{"formula": "gaseous BH(OH2)", "case": "name: aquahydridoboron", "xc": "B2GP-PLYP-D3(BJ)//ωB97X-D3(BJ)", "remark": "not checked against measurements; more diffuse functions might bind the anion more", "anion vertical detachment energy (the anion is in loosely held pieces) [eV]": -0.03}
{"formula": "gaseous SOI2", "case": "name: diiodooxosulfur", "xc": "r2SCAN-D4//ωB97X-D3(BJ)", "remark": "not checked against measurements; an electronic state is unsure", "anion vertical detachment energy [eV]": 3.87}
{"formula": "gaseous FeI(CO)3", "case": "name: tricarbonyliodoiron", "xc": "B2GP-PLYP-D3(BJ)//ωB97X-D3(BJ)", "remark": "not checked against measurements; a ground state's spin is unsure; spin-contaminated; probably a little low, as the bonds to iodine come out too short", "anion vertical detachment energy [eV]": 2.66}
{"formula": "gaseous SiHF2Cl", "case": "name: chlorodifluorosilane", "xc": "B2GP-PLYP-D3(BJ)//ωB97X-D3(BJ)", "remark": "not checked against measurements; the ion is at best metastable", "anion vertical detachment energy [eV]": 2.37}
{"formula": "gaseous BMe2(OAc)", "case": "name: (acetato)dimethylborane", "xc": "r2SCAN-D4//ωB97X-D3(BJ)", "remark": "not checked against measurements; the ion is at best metastable", "anion vertical detachment energy [eV]": 0.99}
{"formula": "gaseous MnOCl2", "case": "name: dichlorooxomanganese", "xc": "CCSD(T)//ωB97X-D3(BJ)", "remark": "not checked against measurements", "anion vertical detachment energy [eV]": 4.42}
{"formula": "gaseous BH3(PH3)", "case": "name: trihydrido(phosphine)boron", "xc": "ωB97M-V//ωB97X-D3(BJ)", "remark": "not checked against measurements; the ion is at best metastable", "anion vertical detachment energy (the anion is in loosely held pieces) [eV]": 2.54}
{"formula": "gaseous ZnHI", "case": "name: hydridoiodozinc", "xc": "PBE0-D3(BJ)//ωB97X-D3(BJ)", "remark": "not checked against measurements; probably a little low, as the bonds to iodine come out too short", "anion vertical detachment energy [eV]": 1.52}
{"formula": "gaseous SnH3I", "case": "name: trihydridoiodotin", "xc": "B2GP-PLYP-D3(BJ)//ωB97X-D3(BJ)", "remark": "not checked against measurements; probably a little low, as the bonds to iodine come out too short", "anion vertical detachment energy [eV]": 2.08}
{"formula": "gaseous Re(OH)2", "case": "name: dihydroxorhenium", "xc": "PBE0-D3(BJ)//ωB97X-D3(BJ)", "remark": "not checked against measurements", "anion vertical detachment energy [eV]": 1.43}
{"formula": "gaseous W(CO)(NH3)", "case": "name: ammine(carbonyl)tungsten", "xc": "r2SCAN-D4//ωB97X-D3(BJ)", "remark": "not checked against measurements; an electronic state is unsure", "anion vertical detachment energy [eV]": 0.73}
{"formula": "gaseous C2HCl3", "case": "name: trichloroethylene", "xc": "ωB97M-V//ωB97X-D3(BJ)", "remark": "not checked against measurements", "anion vertical detachment energy [eV]": 2.89}